DFT results

When Ge2Si [P3m1, #156] (-2.25% biaxial strain in the (0001) plane) is calculated with GFN1-xTB (tight binding), the energy relative to the unstrained cell is 11.95 meV/atom and the mean in-plane stress, positive in tension is -3.690 GPa. When Li2TlAlSe4 [I-4] (-2% biaxial strain in the (001) plane) is calculated with PBEsol+D3(BJ), the energy relative to the unstrained cell is 2.023 meV/atom and the mean in-plane stress, positive in tension is -0.697 GPa.